DFT results

With r²SCAN, we obtain for orthorhombic TiPt5 [Cmmm, No. 65] an optical reflectivity R at 450 nm of 65 %, an optical reflectivity R at 550 nm of 66 %, an optical reflectivity R at 633 nm of 67 % and an optical reflectivity R at 650 nm of 66 %.
With r²SCAN, we obtain for GdMn12 [Imm2] an optical reflectivity R at 450 nm of 46 %, an optical reflectivity R at 550 nm of 46 %, an optical reflectivity R at 633 nm of 49 % and an optical reflectivity R at 650 nm of 50 %.
Calculations on hexagonal Y3Mg3Zn2Al [P-62m, No. 189] with r²SCAN yield an optical reflectivity R at 450 nm of 59 %, an optical reflectivity R at 550 nm of 64 %, an optical reflectivity R at 633 nm of 62 % and an optical reflectivity R at 650 nm of 62 %.
Calculations on orthorhombic LuCu3Al2 [Cmmm, No. 65] with r²SCAN yield an optical reflectivity R at 450 nm of 46 %, an optical reflectivity R at 550 nm of 48 %, an optical reflectivity R at 633 nm of 52 % and an optical reflectivity R at 650 nm of 53 %.
Calculations on rhombohedral LaMg2Au4Zn [R-3m, No. 166] with r²SCAN yield an optical reflectivity R at 450 nm of 68 %, an optical reflectivity R at 550 nm of 62 %, an optical reflectivity R at 633 nm of 66 % and an optical reflectivity R at 650 nm of 67 %.
With r²SCAN, we obtain for Ta2ReBe2 [P4/mbm] an optical reflectivity R at 450 nm of 51 %, an optical reflectivity R at 550 nm of 52 %, an optical reflectivity R at 633 nm of 53 % and an optical reflectivity R at 650 nm of 53 %.
Calculations on hexagonal Pt2Ga [P6_3/mmc, No. 194] with r²SCAN yield an optical reflectivity R at 450 nm of 50 %, an optical reflectivity R at 550 nm of 57 %, an optical reflectivity R at 633 nm of 60 % and an optical reflectivity R at 650 nm of 61 %.
With r²SCAN, we obtain for tetragonal Gd2ThMg [P4/mmm, No. 123] an optical reflectivity R at 450 nm of 62 %, an optical reflectivity R at 550 nm of 62 %, an optical reflectivity R at 633 nm of 62 % and an optical reflectivity R at 650 nm of 62 %.
Calculations on tetragonal CaRh2Zn2 [P4/mbm, No. 127] with r²SCAN yield an optical reflectivity R at 450 nm of 46 %, an optical reflectivity R at 550 nm of 47 %, an optical reflectivity R at 633 nm of 52 % and an optical reflectivity R at 650 nm of 53 %.
Calculations on tetragonal Sr2AgAu3In4 [P-4m2, No. 115] with r²SCAN yield an optical reflectivity R at 450 nm of 59 %, an optical reflectivity R at 550 nm of 71 %, an optical reflectivity R at 633 nm of 72 % and an optical reflectivity R at 650 nm of 70 %.
Calculations on monoclinic CaNi3P2 [C2/m, No. 12] with r²SCAN yield an optical reflectivity R at 450 nm of 40 %, an optical reflectivity R at 550 nm of 46 %, an optical reflectivity R at 633 nm of 50 % and an optical reflectivity R at 650 nm of 50 %.
Calculations on hexagonal LaPd4Al6 [P-6m2, No. 187] with r²SCAN yield an optical reflectivity R at 450 nm of 49 %, an optical reflectivity R at 550 nm of 59 %, an optical reflectivity R at 633 nm of 63 % and an optical reflectivity R at 650 nm of 64 %.
Calculations on Mg2PtGa2 [C2/m] with r²SCAN yield an optical reflectivity R at 450 nm of 55 %, an optical reflectivity R at 550 nm of 67 %, an optical reflectivity R at 633 nm of 69 % and an optical reflectivity R at 650 nm of 69 %.
Calculations on orthorhombic ZrNi2B2 [Cmc2_1, No. 36] with r²SCAN yield an optical reflectivity R at 450 nm of 46 %, an optical reflectivity R at 550 nm of 55 %, an optical reflectivity R at 633 nm of 57 % and an optical reflectivity R at 650 nm of 57 %.
Calculations on tetragonal Hf2MoGa5 [I4/mmm, No. 139] with r²SCAN yield an optical reflectivity R at 450 nm of 52 %, an optical reflectivity R at 550 nm of 55 %, an optical reflectivity R at 633 nm of 58 % and an optical reflectivity R at 650 nm of 59 %.
With r²SCAN, we obtain for tetragonal Mg5IrPd4 [P4/mmm, No. 123] an optical reflectivity R at 450 nm of 55 %, an optical reflectivity R at 550 nm of 60 %, an optical reflectivity R at 633 nm of 67 % and an optical reflectivity R at 650 nm of 69 %.
With r²SCAN, we obtain for monoclinic Y6P5Te [C2/m, No. 12] an optical reflectivity R at 450 nm of 35 %, an optical reflectivity R at 550 nm of 35 %, an optical reflectivity R at 633 nm of 34 % and an optical reflectivity R at 650 nm of 34 %.
Calculations on Mg3Ag [Pmmn] with r²SCAN yield an optical reflectivity R at 450 nm of 83 %, an optical reflectivity R at 550 nm of 81 %, an optical reflectivity R at 633 nm of 81 % and an optical reflectivity R at 650 nm of 81 %.
Calculations on tetragonal NiRuIrPt [P4mm, No. 99] with r²SCAN yield an optical reflectivity R at 450 nm of 72 %, an optical reflectivity R at 550 nm of 76 %, an optical reflectivity R at 633 nm of 77 % and an optical reflectivity R at 650 nm of 77 %.
Calculations on orthorhombic CaNiSn2 [Cmcm, No. 63] with r²SCAN yield an optical reflectivity R at 450 nm of 51 %, an optical reflectivity R at 550 nm of 49 %, an optical reflectivity R at 633 nm of 52 % and an optical reflectivity R at 650 nm of 52 %.
With r²SCAN, we obtain for HfTiAsP [P-3m1] an optical reflectivity R at 450 nm of 44 %, an optical reflectivity R at 550 nm of 47 %, an optical reflectivity R at 633 nm of 51 % and an optical reflectivity R at 650 nm of 51 %.
With r²SCAN, we obtain for MgMoSn4 [I4/mcm] an optical reflectivity R at 450 nm of 52 %, an optical reflectivity R at 550 nm of 52 %, an optical reflectivity R at 633 nm of 50 % and an optical reflectivity R at 650 nm of 49 %.
With r²SCAN, we obtain for orthorhombic ZrRhPdPt [Pmmm, No. 47] an optical reflectivity R at 450 nm of 60 %, an optical reflectivity R at 550 nm of 58 %, an optical reflectivity R at 633 nm of 56 % and an optical reflectivity R at 650 nm of 56 %.
Calculations on rhombohedral Mg3Rh3Ge [R-3m, No. 166] with r²SCAN yield an optical reflectivity R at 450 nm of 57 %, an optical reflectivity R at 550 nm of 59 %, an optical reflectivity R at 633 nm of 56 % and an optical reflectivity R at 650 nm of 55 %.